First-principles data

At the DFT (PBEsol) level, a 3-atom Pd cluster on Pt(111) (lowest form found, unreacted with the surface) (remark: the same calculation in r2SCAN+rVV10 missed its lab check) shows a binding energy per atom relative to isolated adatoms (positive = bound) of 0.20 eV, an energy required to detach a single atom from the cluster onto the bare surface as an isolated adatom of 0.41 eV, a per-atom energy with the bulk metal as zero of 0.58 eV and an Eb = (E_slab + n E_atom − E_cluster/slab)/n of 3.87 eV.
At the ωB97X-D3(BJ) level, the reactant complex of the gas-phase oxidative addition Ir(acac)(cod) + N2H4 → Ir(acac)(NH2)2(cod) (singlet; acac: acetylacetonate, cod: 1,5-cyclooctadiene) shows a length of the nitrogen–nitrogen bond that breaks during the reaction of 1.43 angstrom, a Mayer bond index of the scissile N–N bond of 1.06, an Ir–N bond length (shorter bond formed by the reaction) of 2.32 angstrom, a Mayer bond order (MBO) of the shorter Ir–N bond made in the reaction of 0.32, an Ir–N distance for the longer bond formed in the reaction of 3.21 angstrom and an iridium–nitrogen Mayer bond order for the longer bond formed during the reaction of 0.02.
According to HSE06 hybrid DFT, interstitial H in amorphous In-Si-Zn-O with an In:Si:Zn atomic ratio of 3:1:2 (mean of 6 sites, hydroxyl O bonded to 2 In + 1 Zn, EF = E_CBM, relative to ½H2) (remark: a learned potential made the glass; not checked against measurements) has a formation energy of the defect in the +1 charge state of -0.72 eV.
According to HSE06 on r²SCAN geometries, AlP (F-43m) with Cd on 6.25% of the Al sites (1.5×10²¹ cm⁻³) (periodic array of neutral dopants, at the undoped r2SCAN lattice, no spin-orbit coupling) (remark: not checked against measurements) has a distance of the Fermi level below the top of the valence band when as many holes are added to the undoped host's rigid bands of 0.216 eV and a density of states at EF with the host bands unperturbed and EF shifted to give the same hole concentration of 1e+22 per eV per cm³.
At the r²SCAN ΔSCF on r²SCAN+rVV10 geometries level, a Cl atom (in Cl3H2NTa; bonded to Ta; accepting an H bond from O; one of 3 alike) of the adsorbed product of the step O-TaCl4* + NH3 → O-TaCl3(NH2)* + HCl (earlier: TaCl5 binds at O-H and loses Cl as HCl) on α-cristobalite SiO2(101) slab with single (Q3) silanols at a coverage of 4.9 nm⁻² (θ = 0.61 nm⁻²) (remark: its lab check passed, but had no case like this; the product may have lower forms) shows a Cl 2p3/2 core ionization energy (relative to the vacuum level of the surface with no adsorbate, calibrated using one experimental peak) of 204.61 eV.
At the r2SCAN meta-GGA level, a lanthanum substitutional on aluminum in corundum (Al2O3) (most stable configuration of each charge state) (remark: not checked against measurements) shows an Ω_rel at q = 0 of 18.3 Å^3, a rate of change of formation energy with (001) in-plane biaxial tensile strain at charge 0 of -617 meV/% and a strain coefficient of the formation energy for uniaxial stress along [100], tension positive, charge state q = 0 of -218 meV/%.
According to r2SCAN meta-GGA, C replacing O, plus added F, near the interface of an amorphous Al2O3 layer on amorphous InGaZnO4 (in the amorphous InGaZnO4, 1.2 Å away from interface 1) (remark: one site in one model; includes a wider rearrangement of the stack; its depth differs with its charge; not checked against measurements) has a dissociation energy for release of a free F atom, defect charge q = 0 in both initial and final states of 4.27 eV.
At the rev-vdW-DF2 level, the reaction Ru(C6H6)(tmm)* → Ru(C6H6)* + tmm* on Ru(0001) precovered with 7.5 NH per nm² (1.59 nm² cell, tmm: trimethylenemethane) (remark: this method missed its lab check on clean surfaces' barriers; the layer has a lower arrangement that the search missed; the barrier may be too high, as the path starts above the reactants' lowest state) shows an activation energy (Ea) relative to the adsorbed reactant state of 2.13 eV and a transition-state energy referenced to the vapour-phase reactant of 1.24 eV.
According to r2SCAN meta-GGA, N segregant at the Al-terminated Cu(111)/α-Al2O3(0001) coincidence interface (energetically preferred site, 0.72 nm² of interface per solute atom, 13:4 surface cells matched at 13.9°, mismatch strain of -4.2% and -4.2% taken up by Al2O3) (remark: an idealized interface, with no sites tried inside the Al2O3) has a d_min(N-Al) at the N solute of 1.82 angstrom, a d_min(N-Cu) at the N solute of 1.87 angstrom, a Bader charge of the nitrogen solute of -1.48 e and a volume of the Voronoi polyhedron around the N solute of 9.6 Å^3.
According to r2SCAN meta-GGA, a suspended 0.58 nm diameter [2-1-10]-oriented nanowire of Al3Pt2 [P-3m1] (7-atom Al4Pt3 repeat unit) has a proportion of bulk bonds up to 3.09 Å long missing from the unrelaxed as-cut structure of 39 % and a proportion of under-coordinated atoms in the unrelaxed, as-cut geometry of 100 %.
At the HSE06 on r²SCAN geometries level, a Zn atom (bonded to 4 O; 3.56 Å from the defect) at an O vacancy holding two H (charge +2; as one H on metal and a hydroxyl; the missing O was bonded to 4 Zn; nearest metals Zn at 1.8 Å, Zn at 2.1 Å, Zn at 2.7 Å, Zn at 2.9 Å and Ga at 3.5 Å) in In-Ga-Zn oxide (amorphous, 1:3:6 metal atomic ratio) (remark: such values missed their lab check; a learned potential made the glass) shows a ⁶⁷Zn NMR quadrupolar coupling parameter C_Q of 17.4 MHz.
According to r2SCAN meta-GGA, V_O near the SiO2/GaN interface on the polar faces of GaN (1.2 Å into the amorphous SiO2 from interface 1, the Ga face, (0001), of GaN against SiO2, total charge 0, reaction: the O vacancy + H2 → 2 H on its cations) (remark: one path at one site in one model; not checked against measurements) has an IS energy referenced to the separated reactants, neutral site and gas-phase H2 of -0.14 eV and a final-state energy relative to the isolated neutral site and gas-phase H2 of -1.02 eV.
According to transition-state theory on r²SCAN+rVV10, the reaction Si-CH3 + HBr → Si-Br + CH4 of one molecule with one Si-CH3 bond in amorphous SiC:H dielectric whose H atomic fraction is 42% (represented by Si40C44H60) (at one 1.89 Å bond picked as typical, with the attacked Si bonded to 3 C and 1 Si, and the leaving C to 3 H and 1 Si at angles of 107°, 107° and 119° to the bond) (remark: not checked against measurements; the glass is a bond-switching model; may be several orders of magnitude too high; the highest of 2 saddles; rough, as the saddle's unstable mode wasn't resolved; no tunnelling or back reaction) has a log10 of the rate constant in s⁻¹ from the pre-reaction complex at 25 °C of -23.0 and a log10(r/s⁻¹) for the per-bond rate r at 25 °C and an equilibrium gas pressure of 1 bar of -23.0.
According to PBE0-D3(BJ)//ωB97X-D3(BJ), gaseous HfCl2(NH3) (name: amminedichlorohafnium) (remark: not checked against measurements) has an EA_ad (anion is a loosely bound fragment complex) of 0.61 eV and a VDE (anion optimizes to a loose complex of fragments) of 1.57 eV.
According to LAK on r²SCAN geometries, Pb-substituted 4H-SiC (P63mc, 2.78% of Si atoms replaced, dopant density 1.3×10²¹ cm⁻³) (ordered array of neutral impurities on hexagonal (h) sites, 4 nearest-neighbor C, pure host's r2SCAN lattice, local symmetry 3m, spin-orbit coupling neglected) (remark: not checked against measurements; another form is close in energy, and other methods may prefer it) has an energy shift on doping of the lowest component of the split conduction band minimum of 0.008 eV, an unfolding weight of the lowest-energy CBM sublevel of 82 %, a change in energy on doping of the second-lowest level arising from the conduction band edge splitting of 0.217 eV and an unfolding weight of the second CBM sublevel in order of increasing energy of 15 %.
At the HSE06//r²SCAN+rVV10 level, initially bare InP(110), after adsorbing 1.4 I per nm² (1.47 nm² cell) (remark: r2SCAN+rVV10 missed its lab check on level shifts) shows a vacuum-level shift ΔE_vac from the unmodified surface, with the slab-interior potential as reference of 0.35 eV.
According to HISS, a complex of one oxygen vacancy and 2 hydrogen atoms near the interface of orthorhombic-phase Hf0.5Zr0.5O2(100) on amorphous SiO2 (d = 3.0 Å from interface 1, in the o-Hf0.5Zr0.5O2 region) (remark: one site in one model; a metastable level in HSE06; the same calculation in HSE06 missed its lab check) has a trap energy above the o-Hf0.5Zr0.5O2 valence band maximum, +2/+1 transition of 5.43 eV and a trap energy above the o-Hf0.5Zr0.5O2 valence band maximum, +1/0 transition of 2.96 eV.
At the r²SCAN+rVV10 level, iron-doped wurtzite AlN (8.33% of cation sites) (zero pressure, one Al44Fe4N48 SQS) (remark: not checked against measurements) shows a lattice constant a of 3.114 angstrom and a unit-cell edge c of 4.990 angstrom.
According to LC-ωPBE-D3(BJ)/SMD//B3LYP-D4, hydrolysis of SiH3–GeH3 (a cluster mimicking SiGe) at the Si–Ge bond promoted by NH3(aq) (3 more waters included explicitly, 1 mol dm⁻³ etchant, proceeds directly with no adduct) (remark: this method missed its lab check; ωB97M-V's barriers for Ge and SiGe are far above those from measured etch rates) has a Gibbs free energy barrier at 25 °C (largest rise from the reactants or any preceding minimum) of 74.4 kJ mol⁻¹ and a log₁₀(k_TST/s⁻¹) per bond (25 °C, [etchant] = 1 M) of -0.2.
At the rev-vdW-DF2 level, SiH2CH3* on Co/Si-terminated CoSi(100) precovered with 3.4 CO/nm² (slab area 1.17 × 10⁻¹⁴ cm² per cell) shows a nearest-neighbour Si_ads–Co_surf distance of 2.31 angstrom, a minimum Si-Si bond length between adsorbate and surface of 2.69 angstrom, a nearest-neighbour H_ads–Co_surf distance of 1.58 angstrom, an intra-adsorbate C–H bond length of 1.10 angstrom, an intra-adsorbate C–Si bond length of 1.89 angstrom and a max. Si-H bond length (adsorbate) of 1.74 angstrom.
At the r²SCAN-D4/SMD//B3LYP-D4 level, the oxidative attack of the ClO⁻ ion in water on the Si–Si bond of Si(OH)2-Si at a (100)-type edge of the hydrogen-terminated Si10 cage model of silicon (3 additional explicit water molecules, 1 M etchant, single-step oxidation) (remark: this method missed its lab check; the change with temperature is unreliable; only the oxidant's O transfer was searched, and its Cl transfer may be much faster) shows a log₁₀(k_TST/s⁻¹) per bond (80 °C, [etchant] = 1 M) of 7.0.
At the PW6B95-D3(BJ)//ωB97X-D3(BJ) level, the gas-phase reaction CoCp(CO)2 + SiH(OSiH3)3 → CoH(CO)2 + Si(OSiH3)3(cyclo[CHCHCHCHCH]) (second reactant: a molecular model of a hydride; surface modeled: silica) (remark: not checked against measurements; the saddle lies below the separated products) shows a ΔH‡(298 K) relative to separated reactants on the triplet surface of 132.1 kJ mol⁻¹.
According to r2SCAN meta-GGA, C_P substitutional defect at a 30° Shockley partial with Ga core in GaP [F-43m] (Burgers vector 1/6⟨112⟩, line along ⟨110⟩, glide plane (111), core structure: glide set, with its core atoms paired along the line, one defect per 15.4 Å of line) has a nearest-neighbor distance of C at the dislocation core, charge state +1 of 1.94 angstrom, a Löwdin charge on C at the dislocation core in charge state +1 of -0.78 e, a core-centre distance of the minimum-energy site, charge +1 of 3.0 angstrom and an excess Voronoi volume, in the undecorated dislocation core, of the lowest-energy site for defect charge +1 of -0.3 %.
According to r2SCAN meta-GGA, an O atom (bonded to 4 In; 3.47 Å from the defect) at an O vacancy (charge +2; the missing O was bonded to 2 In and 2 Zn; nearest metals Zn at 1.8 Å, Zn at 2.0 Å, In at 2.4 Å, In at 2.4 Å and Ga at 3.1 Å) in In-Ga-Zn oxide (amorphous, 5:1:3 metal atomic ratio) (remark: such values missed their lab check; a learned potential made the glass; includes a lasting rearrangement of the glass) has a ¹⁷O quadrupolar coupling constant C_Q of -3.71 MHz and a η (EFG) of 0.88.
According to HSE06 hybrid DFT, Ag_i point defect near the interface of a-Al2O3 on a-InGa3Zn2O8 (a-InGa3Zn2O8, 1.5 Å from interface 2, bonding 4 O (charge +3) / 3 O + 1 Zn (charge +1)) (remark: one site in one model; the glass itself may hold the carrier; includes a wider rearrangement of the stack; the defect moves or rebonds away from this site; not converged with the cell's size) has a (+3/+2) charge transition level above the VBM of amorphous InGa3Zn2O8 of 0.80 eV, an E_CBM(a-InGa3Zn2O8) − ε(+3/+2) of 2.06 eV, a (+3/+2) charge transition level above the VBM of amorphous Al2O3 of 0.41 eV, an E_CBM(a-Al2O3) − ε(+3/+2) of 5.02 eV, a (+2/+1) charge transition level above the VBM of amorphous InGa3Zn2O8 of 0.80 eV and an E_CBM(a-InGa3Zn2O8) − ε(+2/+1) of 2.06 eV.
According to r²SCAN on HSE06 geometries, N on O's site next to Ta on Hf's site in HfZrO4 [Pc] (polar orthorhombic phase, Hf and Zr in alternate (001) planes, charge -1, spin 1/2, on the O site with 2 Hf and 2 Zr at a mean 2.19 Å, about C1 symmetry, nucleus: Ta with 1 N at 2.03 Å and 6 O at 2.06 to 2.35 Å, part of the defect and with the most spin) (remark: transition-metal guests' couplings missed their lab check; the orbital term is left out, and may be large; the isotropic part lacks core polarization; in a test radical the isotropic part was over 25% off the all-electron value) has a ¹⁸¹Ta anisotropic hyperfine parameter b (A∥ = a + 2b) of -45.2 MHz.
At the HSE06//r²SCAN+rVV10 level, the removal of one surface atom as SiF3(g) on originally adsorbate-free Si(111) in the (2×2) adatom/rest-atom reconstruction, with 11.7 F nm⁻² added by adsorption (periodic surface cell, 1.53 nm² in area) (remark: not checked against measurements; a rebuilt layer, which a real surface needn't reach; an upper bound) shows an energy of removal at the most favourable site found, using surface ligands where any are needed of 2.88 eV.
At the r2SCAN meta-GGA level, an O atom (bonded to 2 In and 1 Zn; 2.90 Å from the defect) at an O vacancy holding one H (charge -1; as H on metal; the missing O was bonded to 3 In; nearest metals In at 1.7 Å, In at 1.8 Å, In at 2.2 Å, Zn at 3.1 Å and In at 3.2 Å) in amorphous InGaZnO4 (remark: such values missed their lab check; a learned potential made the glass; it may ionize in a larger cell; metals trap two of the electrons, and in HSE06 such forms are almost never as stable as charge +1) shows a ¹⁷O quadrupolar coupling constant C_Q of 3.66 MHz and a η (EFG) of 0.09.
At the rev-vdW-DF2//r²SCAN+rVV10 level, the removal of one surface atom as Nb(g) on initially clean Nb(110) after adsorption of 3.3 Br atoms per nm² (periodic surface cell, 0.92 nm² in area) (remark: not checked against measurements; an upper bound) shows an energy of removal at the most favourable site found, using surface ligands where any are needed of 8.43 eV.
At the HSE06 hybrid DFT level, an N dangling bond (backed by two Si and one Ga) with added F near the interface of Si3N4 on the polar faces of GaN (1.1 Å into the amorphous Si3N4 from interface 1, the Ga face, (0001), of GaN against Si3N4) (remark: one site in one model; a lower structure may be missing; the passivant doesn't stay bonded at the defect; the defect moves or rebonds away from this site; this method missed its lab check) shows an ε(-1/-2) − E_VBM, GaN of 1.66 eV.
According to r2SCAN meta-GGA, an As-vacancy defect near the interface of pseudomorphically strained In0.5Al0.5As on In0.5Ga0.5As(001) (at a depth of 9.5 Å in the In0.5Ga0.5As from interface 2, with 2 Ga + 2 In as nearest neighbors) (remark: one site in one model; one charge is only metastable; not converged with the cell's size; the same calculation in HSE06 missed its lab check) has an ε(+1/-1) − E_VBM, In0.5Ga0.5As of 0.48 eV, an ε(0/-1) − E_VBM, In0.5Ga0.5As of 0.46 eV and an ε(-1/-2) − E_VBM, In0.5Ga0.5As of 0.87 eV.
At the HSE06 ΔSCF on r²SCAN+rVV10 geometries level, a surface Zn atom (bonded to 2 F and O, and to F of the adsorbate; 1.1 Å below the adsorbate-free surface's top heavy atom) beside reacted WF6 (split into F5W (on O and Zn) and F (on Zn)) on fluorinated hexagonal (wurtzite) ZnO(10-10) with a surface F density of 11.9 nm⁻² (θ = 0.75 nm⁻²) (remark: its lab check passed, but had no case like this; the surface is metastable, as it has a lower form; other products may be lower) shows a Zn 2p3/2 chemical shift referenced to the substrate's own Zn 2p3/2 line of 0.44 eV.